Task: estimate the DFT-r2SCAN result for Sc2AlN [P6_3/mmc].
Answer: resistivity from phonons at 300 K (in the basal plane) 26.12 μΩ cm, resistivity from phonons at 300 K (along c) 102.9 μΩ cm, electron-phonon coupling constant λ 0.543 and electrons' mean free path at 300 K 4.060 nm

Task: estimate the DFT-r2SCAN result for RhCu [P4mm] (with the lattice vectors of PtCu).
Answer: resistivity from phonons at 300 K (in the basal plane) 20.87 μΩ cm, resistivity from phonons at 300 K (along c) 30.79 μΩ cm, electron-phonon coupling constant λ 0.398 and electrons' mean free path at 300 K 4.121 nm